DFT results

Mn3 O1 Ti3 in P-31m, (2,2) superlattice; GGA-PBEsol; E_form -0.43 eV per atom